Calculated properties

* ScFe6Sn6 (space group #191), (0001) surface: r2SCAN (remark: on (0001), next to Fe, at a higher saddle than the lowest, with the bond at 1.27 Å) DFT-r2SCAN transition-state energy for bond cleavage in CO2 0.89 eV